First-principles data

## Sr3Sn2GeF18 (#155)
HSE06 results
ΔH_mix relative to SrSnF6 (P312) and SrGeF6 (P312): 2.564 meV atom⁻¹